DFT results

hydroxylated monoclinic HfO2(-111) surface (2.3 terminal OH/nm², 2.3 bridging OH/nm²), Cl atom (bonded to 2 F, and to O of the surface) of intact adsorbed ClF3, θ = 0.76 nm⁻²; r2SCAN+rVV10 (remark: partly dissociated, with a bond stretched by over 18%; at best metastable, as a reacted form is lower); bond length Cl-F 1.76 Å; bond length Cl-O (to the surface) 1.85 Å; height above the adsorbate-free surface's top heavy atom 0.7 Å